First-principles data

Q: What does r2SCAN give for As2BeNaZn (C2/m, No. 12)?
A: The electron effective mass at 9° from the c axis is 0.28 mₑ, the conduction-band effective mass along b is 0.42 mₑ and the CB effective mass m_e* at 9° from the a* direction is 0.67 mₑ.

Q: What does r2SCAN give for Cs2Li2CeO4 (C2/m)?
A: The conduction-band effective mass along b is 14 mₑ.

Task: estimate the r2SCAN result for Cr3Na3NiS8 (R-3m, No. 166).
Answer: effective mass of conduction electrons within the a–b plane 0.57 mₑ and electron effective mass along c 1.2 mₑ

Q: What does r2SCAN+rVV10 give for potassium hexabromoselenate(IV) (P4/mnc, No. 128)?
A: The effective mass of conduction electrons within the a–b plane is 0.56 mₑ and the electron effective mass along c is 0.48 mₑ.

Q: What does r2SCAN+U give for CuF6NiRh (P4_2nm, No. 102)?
A: The effective mass of conduction electrons within the a–b plane is 3.7 mₑ and the electron effective mass along c is 15 mₑ.

Q: What does r2SCAN+rVV10 give for FrLiMnS2 (I-4m2)?
A: The effective mass of conduction electrons within the a–b plane is 1.4 mₑ and the electron effective mass along c is 10 mₑ.

Q: What does r2SCAN give for N2SSe2Y4 (C2/m, No. 12)?
A: The conduction-band effective mass along b is 0.41 mₑ, the effective electron mass at 9° to the a direction is 2.0 mₑ and the electron m* at 9° relative to the a–b plane normal is 7.5 mₑ.

Q: What does r2SCAN give for Sn5F12 (P21/c)?
A: The conduction-band effective mass along b is 1.0 mₑ, the electron effective mass along c is 1.2 mₑ and the m_e* (⊥ bc) is 12 mₑ.

Task: estimate the r2SCAN result for Fr2MnH5 (I4mm).
Answer: effective mass of conduction electrons within the a–b plane 1.5 mₑ and electron effective mass along c 4.1 mₑ

Task: estimate the r2SCAN+U result for Ni2Se3O8 (C2/c).
Answer: electron m* at 4° relative to [10−1] 0.84 mₑ, conduction-band effective mass along b 4.4 mₑ and electron m* at 8° relative to [101] 13 mₑ

Task: estimate the r2SCAN result for Cs4Hg2PbSn (Amm2, No. 38).
Answer: conduction-band effective mass along b 0.45 mₑ, electron effective mass along c 0.68 mₑ and electron effective mass along a 1.2 mₑ

Q: What does r2SCAN give for Ba2Bi2O7 (Imma)?
A: The electron effective mass along c is 0.32 mₑ, the conduction-band effective mass along b is 0.33 mₑ and the electron effective mass along a is 0.40 mₑ.

Task: estimate the r2SCAN+rVV10 result for BaInLaSe4 (P2_1/m, No. 11).
Answer: effective electron mass at 11° to the a direction 0.47 mₑ, conduction-band effective mass along b 0.54 mₑ and electron m* at 11° relative to the a–b plane normal 0.61 mₑ

Task: estimate the r2SCAN+rVV10 result for C16H18N4O2 (P-1, No. 2).
Answer: effective electron mass at 2° to the a direction 2.3 mₑ, electron m* at 19° relative to the a–b plane normal 6.7 mₑ and m_e* at 20° from b 25 mₑ

Q: What does r2SCAN+rVV10 give for Cs2MgS4Sn (I-4, No. 82)?
A: The effective mass of conduction electrons within the a–b plane is 0.53 mₑ and the electron effective mass along c is 0.65 mₑ.

Q: What does r2SCAN give for Na2Bi5AuO11 (P4/mbm)?
A: The effective mass of conduction electrons within the a–b plane is 0.56 mₑ and the electron effective mass along c is 0.44 mₑ.

Q: What does r2SCAN give for AlS6Sr2U (P2_1/c, No. 14)?
A: The conduction-band effective mass along b is 1.1 mₑ, the electron effective mass along a is 2.2 mₑ and the electron effective mass perpendicular to the ab plane is 12 mₑ.

Task: estimate the r2SCAN+U+rVV10 result for RbFe2Cl6 (C2).
Answer: electron effective mass along c 3.8 mₑ

Q: What does r2SCAN+U give for Ca4Mn3AlO10 (Pm)?
A: The conduction-band effective mass along b is 0.54 mₑ, the electron effective mass at 12° from the c axis is 0.59 mₑ and the CB effective mass m_e* at 12° from the a* direction is 0.88 mₑ.

Task: estimate the r2SCAN+rVV10 result for AsGeTe (Pnna, No. 52).
Answer: electron effective mass along c 0.40 mₑ, electron effective mass along a 0.42 mₑ and conduction-band effective mass along b 2.3 mₑ

Task: estimate the r2SCAN result for B3F3Li2O4 (P2_12_12_1, No. 19).
Answer: electron effective mass along a 0.61 mₑ, conduction-band effective mass along b 0.80 mₑ and electron effective mass along c 0.82 mₑ

Task: estimate the r2SCAN+rVV10 result for Cs2TcI2Br4 (I4/mmm).
Answer: effective mass of conduction electrons within the a–b plane 4.5 mₑ and electron effective mass along c 13 mₑ

Task: estimate the r2SCAN+rVV10 result for Cl3NdY (C2/m, No. 12).
Answer: conduction-band effective mass along b 1.0 mₑ, electron effective mass at 6° from the c axis 1.7 mₑ and CB effective mass m_e* at 6° from the a* direction 11 mₑ

Task: estimate the r2SCAN result for O4OsRb4 (C2/m, No. 12).
Answer: effective electron mass at 5° to the a direction 8.3 mₑ, conduction-band effective mass along b 9.3 mₑ and electron m* at 5° relative to the a–b plane normal 39 mₑ